First-principles data

With optPBE-vdW, we obtain for a nanosheet of Ge2SeTe (P2_1/m) (layer count 1) an electron affinity of 3.79 eV.
Calculations on the (101) surface of BeAg2I4 (I-42m) (slab thickness = 5.6 Å) with HSE06 yield an electron affinity of 2.68 eV.
With r²SCAN+D3(BJ), we obtain for the (100) surface of Cs2MoOCl5 (I4mm) (10.7 Å film) an electron affinity of 4.49 eV.
Calculations on a neutral vacancy on the I sublattice in a sheet of Ca2MnI6 (calculated in a cell of 36 atoms) with HSE06 yield an electron affinity of 2.71 eV.
With TASK, we obtain for the (110) surface of Sr2SnO4 (Cmce) (slab thickness = 13.0 Å) an electron affinity of 1.20 eV.
With r²SCAN, we obtain for the (100) surface of Mg2AgAlS4 (I-42m) (8.5 Å film) an electron affinity of 4.53 eV.
With HISS, we obtain for a film, in (110) orientation, of BeSnSb2 (thickness ≈ 11 Å, indices referred to the ordered cell) an electron affinity of 4.61 eV.
With r²SCAN+D4, we obtain for the (11-20) surface of SrZnOTe (P6_3mc) (slab thickness = 8.3 Å) an electron affinity of 1.94 eV.
Calculations on a film, in (110) orientation, of MgF2 (roughly 10 Å in thickness, outermost F sites occupied by H) with LDA yield an electron affinity of 2.53 eV.
Calculations on a film, in (100) orientation, of HgZnSe2 (approximately 11 Å in thickness, {10-10}-oriented in the parent hexagonal frame, tellurium in place of the outermost selenium) with PBEsol yield an electron affinity of 4.38 eV.
Calculations on the (001) surface of Ge3Si2 (I4_1/amd) (7.0 Å thick hydrogen-passivated film) with r²SCAN yield an electron affinity of 3.19 eV.
Calculations on the (010) surface of Be2HgZnSe4 (Cm) (3.9 Å film) with r²SCAN yield an electron affinity of 3.43 eV.
With HSE06, we obtain for the (10-10) surface of ZnSnF6 (R-3) (slab thickness = 6.0 Å) an electron affinity of 5.56 eV.
With rMS-RPBEl, we obtain for the (010) surface of MgCd3HgTe5 (Cm) (slab thickness = 4.6 Å) an electron affinity of 3.20 eV.
Calculations on the (11-20) surface of CsPbTlBr6 (P312) (slab thickness = 3.8 Å) with HSE06 yield an electron affinity of 4.04 eV.
Calculations on the (010) surface of BeGeN2 (Pna2_1) (slab thickness = 8.9 Å) with r²SCAN yield an electron affinity of 3.35 eV.
Calculations on the (110) surface of Ba2HgAsBi (Cmc2_1) (slab thickness = 9.2 Å) with mTASK yield an electron affinity of 0.75 eV.
With HISS+SOC, we obtain for a film, in (110) orientation, of Au4Si (roughly 8 Å in thickness, outermost Au sites occupied by Cu) an electron affinity of 4.67 eV.
With TASK, we obtain for the (11-20) surface of LiO (P-6m2) (9.3 Å film) an electron affinity of 0.84 eV.
With PBEsol, we obtain for the (010) surface of MgPb2SnSe4 (C2/m) (slab thickness = 8.3 Å) an electron affinity of 3.69 eV.
Calculations on the (11-20) surface of SrHOCl (P6_3mc) (slab thickness = 4.1 Å) with PBEsol yield an electron affinity of 1.85 eV.
With rVV10, we obtain for a nanosheet of SnTeS4 (C2/m) (5 layers thick) an electron affinity of 5.56 eV.
Calculations on a (010) film of Ca2PbSnO6 (about 12 Å thick (on the ordered crystal's own axes), with S for the outermost O) with HSE06 yield an electron affinity of 5.40 eV.
Calculations on the (11-20) surface of wurtzite AlP (P6_3mc) (slab thickness = 7.7 Å) with r²SCAN yield an electron affinity of 3.83 eV.
Calculations on the (010) surface of FrPbBi (Imm2) (slab thickness = 7.2 Å) with PBEsol yield an electron affinity of 2.95 eV.
With PBEsol, we obtain for the (010) surface of Pb5SSe3Te (Cm) (4.3 Å film) an electron affinity of 3.34 eV.
Calculations on the (001) surface of Pb2CdTe3 (Immm) (slab thickness = 13.2 Å) with PBEsol yield an electron affinity of 4.03 eV.
With r²SCAN+D3(BJ), we obtain for a nanosheet of LaAt3 (Cmcm) (2 layers thick) an electron affinity of 3.66 eV.
With r²SCAN, we obtain for the (100) surface of CsK2AsO4 (I-42m) (slab thickness = 12.7 Å) an electron affinity of 1.69 eV.
Calculations on the (11-20) surface of LaAuAsH (P3m1) (slab thickness = 8.7 Å) with HSE06 yield an electron affinity of 3.47 eV.
With HISS, we obtain for the (010) surface of PbClBr (Pnma) (slab thickness = 9.1 Å) an electron affinity of 3.41 eV.
With LDA, we obtain for the (010) surface of BeZn2S3 (Imm2) (slab thickness = 21.9 Å) an electron affinity of 3.53 eV.